Simulation summary

α-cristobalite SiO2(101) with 4.9 single silanols per nm², C atom (in C8H24N4O3Ta; bonded to 3 H and N; one of 7 alike) of the adsorbed product of the step O-Ta(NMe2)4* + O3 → O-Ta(NMe2)3(NMeCH2-OOOH)* (earlier: Ta(NMe2)5 binds at O-H and loses NMe2 as HNMe2), coverage 0.61 per nm²; r²SCAN ΔSCF on r²SCAN+rVV10 geometries (remark: its lab check passed, but had no case like this; the product may have lower forms); core-level C 1s binding energy (from the vacuum level of the adsorbate-free surface, calibrated to one measured line): 291.05 eV
Ge(100) 2×1 with both atoms of every dimer bearing one H, and F in place of 6.3 H per nm², A = 1.28 nm² per surface cell; HSE06//r²SCAN+rVV10 (remark: r2SCAN+rVV10 missed its lab check on level shifts); shift of the vacuum level from the unmodified surface (against the potential deep in the slab): 2.55 eV
cubic CoSi2 [Fm-3m, No. 225], iron-for-cobalt substitution, chemical potentials bounded by the elemental phases or spontaneous vacancy formation, competing compounds not considered; optB86b-vdW on r²SCAN geometries (remark: not checked against measurements); solution energy (Co-rich, Fe from bulk Fe): 0.61 eV; solution energy (Si-rich, Fe from bulk Fe): -0.73 eV
*Al(CH3)3 decomposition to *Al(CH3)2 + *CH3 over the Al-terminated (110) facet of Al3Ti already covered by 6.4 I adatoms per nm², lateral cell area: 1.4 nm²; rev-vdW-DF2 (remark: the layer has a lower arrangement that the search missed; the layer rearranges into a higher form than its reference, and a lower one may exist); Al-C distance in the transition state (breaking bond): 2.92 Å; magnitude of the transition state's imaginary frequency (rigid slab): 55 cm-1; net Bader charge on the adsorbate in the transition state: 0.01 e; zero-point correction to the forward barrier: 0.03 eV
SnF4(001), reaction Sn* + 4 F* + 2 C2H6(g) → Sn vacancy + SnF2(C2H5)2(g) + 2 HF(g) at a top Sn atom (originally bonded to 6 F), 1.65 nm² cell; rev-vdW-DF2//r²SCAN+rVV10 (remark: r2SCAN+rVV10 missed its lab check on which materials etch); overall reaction energy per atom removed: 4.17 eV
orthorhombic IrSi [Pnma, No. 62], gallium-for-silicon substitution, chemical potentials bounded by the elemental phases or spontaneous vacancy formation, competing compounds not considered; PBEsol on r²SCAN geometries (remark: not checked against measurements); solution energy (Ir-rich, Ga from bulk Ga): -0.58 eV; solution energy (Si-rich, Ga from bulk Ga): 0.88 eV
pristine platinum (111) substrate, C atom (in CH3Ga; bonded to 3 H and Ga) of reacted GaMe3 (split into CH3Ga (on Pt) and 2 × CH3 (on Pt)), surface coverage 0.94 nm⁻²; PBEsol ΔSCF on r²SCAN+rVV10 geometries (remark: not checked against measurements; other products may be lower); core-level C 1s binding-energy shift (relative to C bonded to 3 H and Ga in gaseous GaMe3, after adding the adsorbate-free surface's work function): -0.19 eV
2×1-reconstructed silicon (100) surface with each dimer capped by one OH and one H, every OH at the same end along the row, reaction O-H* + O-Sn(NMe2)3* → (O)2Sn(NMe2)2* + HNMe2 (later ligand exchange; following O-H* + Sn(NMe2)4 → O-Sn(NMe2)3* + HNMe2; the grafted Sn is bonded to one O of the surface), lateral cell size 1.18 nm²; transition-state theory on r²SCAN+rVV10 (remark: this method missed its lab check on barriers; may be largely strain); log10 of the rate constant of crossing the barrier in s⁻¹ (100 °C): 8.0; log10 of the rate constant of crossing the barrier in s⁻¹ (200 °C): 8.9; log10 of the rate constant of crossing the barrier in s⁻¹ (300 °C): 9.5; log10 of the rate constant of crossing the barrier in s⁻¹ (400 °C): 9.9